{"formula": "Ca3Ir(CN)3", "sg": "P63/m", "xc": "the study of doping limits (r2SCAN, against HSE06's band edges)", "n-type dopability limit below the conduction-band minimum (CBM) [eV]": 0.176, "VBM-referenced Fermi energy at the hole-doping limit [eV]": 1.06}
{"formula": "Ba2Ti11O24", "sg": "P1", "xc": "the study of doping limits (r2SCAN, against HSE06's band edges)", "n-type dopability limit below the conduction-band minimum (CBM) [eV]": 0.17, "VBM-referenced Fermi energy at the hole-doping limit [eV]": 2.52}